compound, symmetry, case, method, remark, result
hexagonal CdS, -, "Sc atom occupying a Cd lattice site (Sc_Cd), with the pure elements as reservoirs", r²SCAN+rVV10 with HSE06 band edges, not checked against measurements, defect formation energy with EF halfway between the VBM and CBM -3.12 eV; equilibrium charge state for a mid-gap Fermi level 1 e
(110)-oriented α-PdCl2, -, "reaction Pd* + 2 Cl* + 2 C2H6(g) → Pd vacancy + Pd(C2H5)2(g) + 2 HCl(g) at a top Pd atom (originally bonded to 4 Cl), 1.55 nm² cell", r²SCAN+rVV10, this method missed its lab check on which materials etch, net reaction energy per atom removed 6.58 eV
MgO, Fm-3m, "B on Mg's site next to Li on Mg's site, charge 0", r²SCAN, such values missed their lab check, "initial-state O 1s core-level binding-energy shift relative to the perfect crystal, averaged over 2 atoms 3.9 Å from the defect center -0.77 eV"
"ZrBr2(ads) → ZrBr(ads) + Br(ads) on clean Si-terminated ZrSi2(021), axes c < a < b", -, -, optB88-vdW//rev-vdW-DF2, the same calculation in rev-vdW-DF2 missed its lab check, "intrinsic activation energy of the surface step, from the adsorbed reactant 0.74 eV"
C, Fd-3m, "Li on C's site, charge -2, spin 1/2, about C3v symmetry, nucleus: C with 3 C at 1.49 Å and 1 Li at 1.86 Å, with the most spin", HSE06, -, smallest-magnitude principal value of the ¹³C hyperfine tensor 117 MHz; ¹³C hyperfine tensor eigenvalue with the second-largest absolute value 117 MHz; largest-magnitude principal value of the ¹³C hyperfine tensor 282 MHz; core contribution to A_iso(¹³C) -62.7 MHz
Ag diffusion along the Σ5(210)[001] STGB in fcc Ir, -, -, RPBE, the same calculation in r2SCAN missed its lab check, segregation energy referenced to the solute's lowest-energy site in bulk Ir (negative values favor segregation) -1.02 eV
ZrS2-supported ZrSSe layer (Se-Zr-S bottom to top) under the AbC AbC → AbC BcA sliding transition, -, "sites lettered from the bottom, anions in capitals, strained to a common lattice", LDA, not checked against measurements, maximum restoring shear stress for interlayer sliding away from AbC AbC stacking 679 MPa
"SiO2(101) (α-cristobalite, single SiOH: 4.9 nm⁻²)", -, "surface O atom (bonded to H and Si, and to In of the adsorbate; donating an H bond to O; 0.1 Å below the adsorbate-free surface's top heavy atom) beside the adsorbed product of the step O-InMe2* + NH3 → O-InMe(NH2)* + CH4 (earlier: InMe3 binds at O-H and loses Me as CH4), coverage 0.61 per nm²", r²SCAN on r²SCAN+rVV10 geometries, the product may have lower forms, "ground-state Bader charge of O -1.47 e; final-state Bader charge of O, including the core-hole charge -0.91 e"
baddeleyite-type HfO2, -, "Nb–Y complex (Nb_Hf–Y_Hf), charge 0", r²SCAN, -, atoms-in-molecules (AIM) charge of one oxygen atom 0.6 Å from the defect's center -1.21 e; O Bader charge averaged over 2 atoms located 2.4 Å from the center of the defect -1.31 e; atoms-in-molecules (AIM) charge of one oxygen atom 2.5 Å from the defect's center -1.31 e; atoms-in-molecules (AIM) charge of one oxygen atom 2.8 Å from the defect's center -1.23 e; atoms-in-molecules (AIM) charge of one oxygen atom 2.9 Å from the defect's center -1.34 e; Bader charge of one O atom 3.0 Å from the defect center (lower value of the 2 types at that distance) -1.36 e
non-crystalline Al2O3 carrying 7.2 fluorine atoms per nm² of surface, -, "surface F atom (bonded to Al, and to Al of the adsorbate; 0.3 Å above the adsorbate-free surface's top heavy atom) beside intact adsorbed AlMe2(OiPr), coverage 0.90 per nm²", r²SCAN on r²SCAN+rVV10 geometries, "one small patch, and a learned potential made the glass; the surface is metastable, as it has a lower form; a bond of the surface opens", "ground-state Bader charge of F -0.89 e; final-state Bader charge of F, including the core-hole charge -0.06 e"
otherwise clean GaAs(001)-c(4×4)α, -, "reaction AsH3(g) + Cl* → AsH2* + HCl(g) (exchange with a surface group; the molecule's H atom bonds to the surface group's Cl atom, and the rest of the molecule stays on the surface) at a surface Ga atom, a neighbouring As bears H, the dimer is the middle one of its block, 1.28 nm² cell", rev-vdW-DF2//r²SCAN+rVV10, not checked against measurements; a lower path may exist; the barrier may be largely the molecule's release from another site, "Ea from the adsorbed state 1.38 eV; apparent activation energy (TS relative to the separated reactants) 0.84 eV; Ea,rev (from adsorbed products) 0.26 eV"
amorphous InGaO_x (In/Ga = 1/1), -, "In atom (bonded to 6 O; 2.77 Å from the defect) at interstitial H (charge +1; as a hydroxyl; nearest metals Ga at 2.4 Å, Ga at 2.7 Å, In at 2.8 Å, In at 2.8 Å and In at 2.8 Å)", LAK on r²SCAN geometries, "such values missed their lab check, which had only other elements; a learned potential made the glass", ¹¹⁵In NQCC (C_Q) 180 MHz
reaction Si2H6* → 2 SiH3* on Ni-terminated δ-Ni2Si(100) (axes b < a < c) precovered with 5.7 Cl per nm², -, 1.05 nm² cell, rev-vdW-DF2, "not checked against measurements; the layer rearranges into a higher form than its reference, and a lower one may exist; it may split as it lands", ΔE of reaction with adsorbates at infinite separation -1.20 eV
H2* dissociation to 2 H* on C6H6/Mo(321) at a coverage of 1.8 C6H6/nm², -, 1.67 nm² cell, r²SCAN+rVV10//rev-vdW-DF2, not checked against measurements; it may split as it lands, ΔE of reaction with adsorbates at infinite separation -1.25 eV
"H2O2* → OOH* + H* step on rhodium(111) carrying 2.5 preadsorbed N,N'-dimethylacetamidinate (Me-amd) ligands per nm²", -, "1.57 nm² cell, Me-amd: N,N'-dimethylacetamidinate", harmonic transition-state theory on RPBE//rev-vdW-DF2, "may be too fast, as any rise to the separated fragments isn't counted; a reactant or product has no intact minimum", log10 of the rate constant of the forward reaction in s⁻¹ at 200 °C 5.7; log10 of the rate constant of the forward reaction in s⁻¹ at 300 °C 6.8; log10 of the rate constant of the forward reaction in s⁻¹ at 400 °C 7.6
gaseous GaMe(OtBu), -, name: (tert-butoxo)(methyl)gallium, binary-encounter-Bethe (BEB) theory on G0W0 levels//ωB97X-D3(BJ), not checked against measurements, E(σ_max) for electron-impact ionization 75 eV
tetragonal SrTiO3, -, "F–Mg complex (F_O–Mg_Ti), charge 0, spin 1/2, on the O site with 4 Sr and 2 Ti at a mean 2.49 Å, about C1 symmetry, nucleus: Ti with 6 O at 1.85 to 2.09 Å, 2.02 Å from the atom with the most spin", r²SCAN on HSE06 geometries, this charge is never the stable one; some of the distortion may be the host's own; in a test radical the isotropic part was over 25% off the all-electron value, ⁴⁷Ti Fermi contact term a_iso 4.75 MHz; ⁴⁷Ti anisotropic hyperfine coupling b (A∥ = a + 2b) -0.25 MHz
bare NiAl(110), -, "ordered monolayer of the phosphonic acid C2H7O3P (R-PO(OH)2 → RPO3H* + ½ H2, R = ethyl), 4.33 molecules per nm², 1 per cell", BEEF-vdW on rev-vdW-DF2 geometries, this kind of calculation missed its lab check; such changes were mostly too negative, overlayer-induced change in work function ΔW -1.90 eV
vitreous GeS2, -, "reaction Ge-S + H2S → Ge-SH + H-S of one molecule with one Ge-S bond, at one 2.26 Å bond picked as typical, with the attacked Ge bonded to 4 S, and the leaving S to 2 Ge at an angle of 82° to the bond, before the molecule comes", r²SCAN+rVV10, a learned potential made the glass, Bader charge on the attacked Ge atom 1.39 e; partial charge (Bader) on the leaving S -0.71 e
"N2H4(a) → NH2NH(a) + H(a) on Ru(0001) precovered with 1.3 1,5-COD/nm²", -, "1.59 nm² cell, cod: 1,5-cyclooctadiene", r²SCAN+rVV10//rev-vdW-DF2, the same calculation in rev-vdW-DF2 missed its lab check on clean surfaces' barriers, "intrinsic activation energy of the surface step, from the adsorbed reactant 0.84 eV; ETS − E(separately adsorbed products) 1.75 eV"
"(Zn, Ge)-codoped w-GaN with Zn on 12.5% and Ge on 12.5% of cation sites", -, "stress-free, one quasi-random Ga36Zn6Ge6N48 cell, uniform polarization reversal through the layered hexagonal structure", HSE06 on r²SCAN+rVV10 geometries, -, calculated band-gap energy (at the transition state) 2.05 eV
RuSi, #221, Cr atom occupying a Ru lattice site (Cr_Ru), PBEsol on r²SCAN geometries, not checked against measurements; may not be converged with the cell's size, dissolution energy of Cr with elemental bulk Cr and Ru as reference states 0.77 eV
amorphous In-Zn oxide (In:Zn = 1:2), -, "O atom (bonded to 1 In and 3 Zn; 3.16 Å from the defect) at an O vacancy holding two H (charge +2; as one H on metal and a hydroxyl; the missing O was bonded to 2 In and 2 Zn; nearest metals Zn at 1.9 Å, In at 2.4 Å, Zn at 2.7 Å, In at 2.7 Å and Zn at 3.1 Å)", LAK on r²SCAN geometries, such values missed their lab check; a learned potential made the glass, ¹⁷O NMR quadrupolar coupling parameter C_Q -2.33 MHz
"initially bare Au(111), after adsorbing 20.6 F per nm²", -, 0.87 nm² cell, r²SCAN+rVV10, "a rebuilt layer, which a real surface needn't reach", "Bader charge before modification (mean), lifted surface Au bonded to 4 added F -0.03 e; mean Bader charge on the modified surface, lifted Au bonded to 4 added F 1.53 e; pre-modification mean bond distance of intact back bonds to Au for lifted surface Au coordinated by 4 added F 2.899 Å; mean Au–Au back-bond length after modification (intact bonds, lifted surface Au bound to 4 added F) 3.515 Å"